* monoclinic Cs2BaCd2O4 (space group C2/m): MACE-MPA-0+D3(BJ) (machine-learned potential) bulk modulus B 39 GPa
* L12 CrNi3 (space group Pm-3m): PBEsol+DMFT maximum PM-phase persistent d-shell moment 2.734 Bohr magnetons, instantaneous d-shell moment (maximum over sites) 3.222 Bohr magnetons
* CaAl3Ge (space group Cm), on the lattice of CaGa3Ge: r2SCAN density of states within about 0.2 eV of the Fermi energy 0.267 states/eV per atom, orientationally averaged unscreened plasma frequency 4.572 eV, direction-averaged resistivity scaling figure of merit (ρ_0λ) 20.52 10⁻¹⁶ Ω m²
* orthorhombic Ga3AlSb2As2 (space group Amm2): r2SCAN electron effective mass 0.04 m₀
* In4SiGeS2Te4 (space group Amm2): PBEsol density of states within about 0.4 eV of the Fermi energy 0.413 states/eV per atom, highest phonon frequency at q = 0 for the cell used in the calculation 249.6 cm^-1
* rhombohedral Cu2TeBr6 (space group R-3), uniaxial strain ε = +1.2% along [1-100]: rVV10 frequency of the lowest Γ-point optical mode (negative values denote imaginary frequencies) 41.86 cm^-1
* tetragonal Tl2ZrBr5I (space group I4mm): LDA calculated E_gap 2.11 eV
* cubic Cs2NaAsCl6 (space group Fm-3m): HSE06+BSE RI at 589 nm (incl. excitons) 2.088